Computed values

CuCdGaS3 in Cm; DFT-HSE06; calculated E_g^dir 1.423 eV